Calculated properties

1. Ta5RhPt4(110) in P4/mmm, 7.9 Å slab: DFT (PBEsol) mean density of states in a window of roughly ±0.2 eV centred on EF 1.143 states/eV per atom
2. Ag3SnSb in P21/m: hybrid DFT (HSE06) computed band gap Eg 0.00 eV
3. SiC in Amm2, (010) surface, 15.7 Å film: vdW-DF3-opt2 electron work function 4.52 eV; vs expt.: SiC (alpha, P63mc): work function 4.6 eV (300 K)
4. Nb6Mn3O11 in P-3m1, neutral Ar interstitial defect, relative to the pure elements, supercell of 40 atoms: DFT (PBEsol) (remark: not the ground state) defect formation enthalpy ΔHf 5.31 eV
5. SrCaMo2O8 in I-4: hybrid DFT (HSE06) volume 14.0 Å³ per atom
6. Zn2GeSi2O8 in C2/m, Sb substituting for Si, 16.7% Sb: RS-DDH (remark: doubtful) computed largest gap near EF 2.355 eV
7. RbCl2F(010) in Cm, 11.5 Å slab: DFT (r2SCAN) mean distance to the closest neighbouring atom 2.235 Å, height difference between the highest and lowest nuclei in the film 10.01 Å, shortest interatomic distance 2.007 Å
8. Pt4Ni3Al2 in C2/m: vdW-DF mean density of states in a window of roughly ±0.4 eV centred on EF 1.009 states/eV per atom
9. CaCu7O12 in Im-3, neutral N interstitial defect, relative to the pure elements, supercell of 40 atoms: DFT (PBEsol) defect formation enthalpy ΔHf 1.69 eV
10. Ba2ScPd4Sb3 in P-4m2: DFT (r2SCAN) mean density of states in a window of roughly ±0.4 eV centred on EF 0.538 states/eV per atom
11. Cu4CrFeSn2S8 in I-4m2: DFT (PBEsol) mean density of states in a window of roughly ±0.4 eV centred on EF 0.409 states/eV per atom, spin polarization near EF -0.17 %, highest spin moment of any atom 2.960 μ_B, Cu2FeSnS4–Cu2CrSnS4 mixing energy (P-42m endmembers as reference) -1.463 meV/atom
12. CrZrTaC3(010) in Imm2, 8.9 Å slab: WC (remark: doubtful: it includes the strain energy of another functional's geometry) surface formation energy 1.65 J/m^2
13. MoVS3Se in Pm, two-dimensional structure, number of layers: 1: DFT (LDA) (remark: doubtful: it includes the strain energy of another functional's geometry) formation enthalpy -0.92 eV atom⁻¹
14. ε-HFeO2: DFT (PBEsol) net spin moment 0.25 μ_B/atom
15. copper(III) fluoride, neutral Cu vacancy in a sheet, supercell of 32 atoms: HISS computed largest gap near EF 3.011 eV, computed energy separation between the highest filled and lowest empty states 3.011 eV, total spin moment per cell 11 μ_B, highest spin moment of any atom 1.336 μ_B
16. PtAg3 in Pm-3m, Sb-on-Pt substitution, sublattice concentration 1/8: DFT (PBEsol) mean density of states in a window of roughly ±0.4 eV centred on EF 0.286 states/eV per atom
17. V5Ru2 in C2/m: DFT (PBEsol) computed band gap Eg 0.00 eV
18. Mo5Ag(110) in C2/m, 7.7 Å slab: DFT (LDA) (remark: doubtful: it includes the strain energy of another functional's geometry) surface formation energy 2.87 J/m^2
19. rock-salt SrS in Fm-3m: MS2 computed direct band gap 3.399 eV; vs expt.: smallest direct gap 4.83 eV (NaCl structure, 2 K, at X)
20. ScTiO(110) in P4/nmm, 8.9 Å slab: DFT (r2SCAN) electron work function 3.16 eV
21. CaCd3O2S2 in Pmm2: DFT (r2SCAN) mh* (harmonic average over directions) 0.774 m0
22. Sc3Rh2In3(10-10) in P-62m, 19.2 Å slab: DFT (PBEsol) surface formation energy 1.62 J/m^2
23. copper indium sulfide, (010)-oriented film, film thickness ~8 Å, plane indexed on the ordered lattice, O replacing the outermost S atoms: HISS ionization potential (IP) 5.83 eV
24. Sc2Zr3N4 in P-3m1: DFT (PBEsol) (remark: without LO-TO splitting) highest Γ-point phonon frequency 562 cm-1